Simulation summary

According to HSE06, Cs3NaAg2Si3Te9 (#198) has a calculated Eg of 2.22 eV. At the PBE0 level, Ca4ZrTi3Si4O20 (P-1) shows a calculated Eg of 5.70 eV.